Simulation summary

GdGa3O6 in R3, No. 146
functional: HSE06
formation energy: -2.27 eV/atom

HfZrVN3 in P3m1, No. 156
functional: PBEsol
remark: not the ground state; doubtful
formation energy: -1.61 eV/atom

RbAuTeSe2 in C2/c, No. 15
functional: r²SCAN
formation energy: -0.55 eV/atom

HfTiC in Pmn21, No. 31
functional: r2SCAN+SOC
formation energy: -0.73 eV/atom

TiNb2Sn in Ama2
functional: SevenNet-0 (machine-learned potential)
formation energy: -0.26 eV/atom

Ca2MgNSb in P4/mmm, No. 123
functional: LDA
formation energy: -1.13 eV/atom

KSc2F7 in Cmmm, No. 65
functional: SevenNet-0+D3(BJ) (machine-learned potential)
formation energy: -3.78 eV/atom

HfZrO4 in I-4m2, No. 119
functional: LDA
remark: doubtful: it includes the strain energy of another functional's geometry
formation energy: -3.81 eV/atom